Computed values

At the DFT-r2SCAN level, Zn8Ag3La3 in Immm shows a density of states at the Fermi level of 0.53 per eV per atom.
At the DFT-r2SCAN level, Y3Pd2Cu in P21/m shows a density of states at the Fermi level of 0.71 per eV per atom.
According to DFT-r2SCAN, AgNi12Mn3 in P4/mmm has a density of states at the Fermi level of 0.60 per eV per atom.
According to DFT-r2SCAN, Zn2IrZr in Pmmn has a density of states at the Fermi level of 0.37 per eV per atom.
At the DFT-r2SCAN level, Ru3MgY2 in P63/mmc shows a density of states at the Fermi level of 0.79 per eV per atom.
At the DFT-r2SCAN level, Sc3Zr2Ni2 in C2/m shows a density of states at the Fermi level of 0.85 per eV per atom.
According to DFT-r2SCAN, In5Te in Cmmm has a density of states at the Fermi level of 0.36 per eV per atom.
According to DFT-r2SCAN, Zr11Y in P6/mmm has a density of states at the Fermi level of 1.02 per eV per atom.
According to DFT-r2SCAN, Ga3Ba3Ge2 in Cmcm has a density of states at the Fermi level of 0.27 per eV per atom.
According to DFT-r2SCAN, Ga3Mg6Ba2 in P-62m has a density of states at the Fermi level of 0.66 per eV per atom.
According to DFT-r2SCAN, Al5Au3Zr2 in Cmc21 has a density of states at the Fermi level of 0.26 per eV per atom.
At the DFT-r2SCAN level, Cu3RhHf8 in P4/mmm shows a density of states at the Fermi level of 0.46 per eV per atom.